Simulation summary

crystal  space group  system  theory  result
Ga4Se3S  R3m  -  PET-OMat-S+D3(BJ) (machine-learned potential)  VRH shear modulus G 18.76 GPa; isotropic Young's modulus in the Voigt–Reuss–Hill (VRH) scheme 46.96 GPa; elastic stiffness constant C11 96.47 GPa; elastic stiffness constant C12 26.90 GPa; elastic stiffness constant C13 9.97 GPa; elastic stiffness constant C33 35.89 GPa
SnSi7C8  P3m1  +1.5% shear strain between [0001] and [1-100]  GGA-PBE  nearest-neighbor distance averaged over all atoms 1.905 Å; min. C–1NN distance 1.849 Å; longest C bond length in the first coordination shell 2.056 Å